Simulation summary

Ba2Cd2O2SeTe [P3m1] was studied in r2SCAN+D3(BJ), where its lowest ω_opt(Γ) (< 0 if imaginary) equals 40.80 1/cm, its ⟨ε∞⟩ equals 5.228 and its long-wavelength refractive index n∞ averaged over polarisation directions equals 2.286. Within HSE06, IrCuAl4 [P4/mcc] is found to have a calculated band gap of 0.00 eV. LaMo₂Si₂C [P4/mmm] (+2.4% [110] uniaxial strain) was studied in LDA, where its electronic DOS in a window of about ±0.2 eV centered on the Fermi energy equals 0.462 states/eV per atom, its strain energy equals 7.219 meV/atom and its uniaxial stress (tension positive) equals 5.963 GPa. LaPdP [P-6m2] was studied in PBEsol, where its intrinsic resistivity at 300 K equals 53.5 μΩ-cm. Within LDA, AlInGa₂As₃Sb [Amm2] is found to have a lowest ω_opt(Γ) (< 0 if imaginary) of 25.22 1/cm. RuAuSn4 [P4/mmm] was studied in r2SCAN, where its volumetric mass density equals 9.383 g/cm3, its mean nearest-neighbor separation equals 2.775 Å, its lattice constant a equals 4.574 Å, its c-axis length equals 6.537 Å and its average of the 8 shortest interatomic distances from the Ru site equals 2.756 Å. Within LDA, Ta2NbIr [Fm-3m] is found to have a ΔHf of -0.39 eV/atom. Within DD-RSH-CAM, TiZrSnS6 [Cm] (+1.6% biaxial strain in the (001) plane) is found to have a calculated band gap of 1.50 eV. Li₂In₂S₃Se [C2] was studied in HSE06, where its calculated band gap equals 3.05 eV. Within PBEsol, PdPtSi2 [Pmc21] is found to have a volume per atom of 14.7 Å^3/atom. CsIrSe₂ [P3̄m1] (in the unit cell of CsIrS₂) was studied in HSE06, where its calculated minimum vertical band gap equals 2.260 eV. FeGa₂Si [P6₃/mmc] was studied in PBEsol (remark: doubtful: the cell is unstable against strain in DFT), where its single-crystal elastic constant C11 equals 172.7 GPa, its single-crystal elastic constant C12 equals 213.1 GPa, its single-crystal elastic constant C13 equals 67.50 GPa, its single-crystal elastic constant C33 equals 230.3 GPa and its single-crystal elastic constant C44 equals 36.53 GPa.